DFT results

When bis(cyclopentadienyl)ruthenium adsorbed on a full inhibitor layer of acetic acid (bound by AcOH + OH* → C2H3O2* + H2O; 3.4 per nm²), less one molecule per cell, on amorphous SiO2 with 4.1 OH per nm² (1.45 nm² cell, gas at 10 Pa) is calculated with transition-state theory on HSE06-D3(BJ)//r2SCAN+rVV10 (remark: not checked against measurements; one patch of a glass that a learned potential made; the slab has a lower form; with estimated vibrations), the log10 of the equilibrium fractional coverage by the intact molecule, ignoring reactions (250 °C) is -6.6. When FC6H4NH2 adsorbed on a-Si<sub>3</sub>N<sub>4</sub> surface bearing 4.3 NH<sub>2</sub> groups and 4.3 NH groups per nm² (1.16 nm² cell, gas at 10 Pa) is calculated with transition-state theory on rev-vdW-DF2//r2SCAN+rVV10 (remark: not checked against measurements; one patch of a glass that a learned potential made; the reference surface relaxed to a lower form; the slab has a lower form), the log10 of the equilibrium fractional coverage by the intact molecule, ignoring reactions (250 °C) is -6.2. We ran transition-state theory on r2SCAN+rVV10 on trimethylaluminium adsorbed on a full inhibitor layer of (dimethylamino)trimethylsilane (bound by SiMe3(NMe2) → SiC5H14N* + ½ H2; 2.0 per nm²), less one molecule per cell, on bare W(110) (1.48 nm² cell, gas at 10 Pa) (remark: not checked against measurements; with estimated vibrations) and found that its log10 of the equilibrium fractional coverage by the intact molecule, ignoring reactions (250 °C) is 0.0.